Q: What does TASK give for a Si dangling bond (backed by two Si and one O) with added O near the interface of SiO2 on Si0.75Ge0.25(001) strained to Si (0.8 Å into the Si0.75Ge0.25 from interface 2) (remark: one site in one model; shallow levels aren't counted; a lower structure may be missing; the passivant also bonds to other atoms)?
A: The equilibrium charge state with E$_F$ = E$_{VBM}$ of Si$_{0.75}$Ge$_{0.25}$ is 0.00 e and the lowest-energy charge state with the Fermi level at the Si$_{0.75}$Ge$_{0.25}$ CBM is -1 e.